First-principles data

TiNiZnAl [F-43m]
functional: DFT-r2SCAN
N_3d(E<sub>F</sub>) of Ti in states/(eV·Ti atom): 0.90
N_3d(E<sub>F</sub>) of Ni in states/(eV·Ni atom): 0.48
N_3d(E<sub>F</sub>) of Zn in states/(eV·Zn atom): 0.009
N_3p(E<sub>F</sub>) of Al in states/(eV·Al atom): 0.18

AmV2O5 [Pmmn]
functional: r2SCAN+U
μ<sub>0M</sub>: 1.01 T

BaCaI<sub>4</sub> [P2/m]
functional: r2SCAN + SOC
hole-band spin splitting: 0.00 meV
valence-band spin-splitting constant: 0.00 eV Å
SOC-induced conduction-band spin splitting: 0.00 meV
spin-splitting parameter α of the conduction band: 0.00 eV Å

sodium dithionate [P-31m]
functional: DFT-r2SCAN
electric field gradient V<sub>zz</sub> at Na: -0.47 ×10²¹ V/m²
EFG asymmetry parameter η at the Na site: 0.00
abs(C<sub>Q</sub>) for Na: 1.18 MHz
highest pure quadrupole resonance frequency of sodium: 0.591 MHz
electric field gradient V<sub>zz</sub> at S: -1.06 ×10²¹ V/m²
EFG asymmetry parameter η at the S site: 0.00

Y2Fe2Ge2C [C2/m]
functional: DFT-r2SCAN
elastic tensor component C<sub>44</sub>: 92.1 GPa
elastic tensor component C<sub>55</sub>: 60.8 GPa
elastic tensor component C<sub>66</sub>: 62.1 GPa
elastic tensor component C<sub>15</sub>: 10.4 GPa
elastic tensor component C<sub>25</sub>: 8.1 GPa
elastic tensor component C<sub>35</sub>: -21.2 GPa

NiMnPdS<sub>4</sub> [Imma]
functional: DFT-r2SCAN
average atomic basin volume of nickel from Bader analysis: 9.6 Å³
average atomic basin volume of manganese from Bader analysis: 9.2 Å³
average atomic basin volume of palladium from Bader analysis: 19.3 Å³
average atomic basin volume of sulfur from Bader analysis: 19.6 Å³

Mg4Au3Bi [R-3m]
functional: DFT-r2SCAN
shortest Mg–Au bond length: 2.73 Å
shortest Mg–Bi bond length: 3.06 Å

Rb<sub>3</sub>BiPa<sub>2</sub>O<sub>9</sub> [P-3m1]
functional: r2SCAN shifted to the HSE06 gap + SOC
refractive index for 589 nm light polarised normal to the c axis: 2.20
refractive index along the c axis at 589 nm: 2.19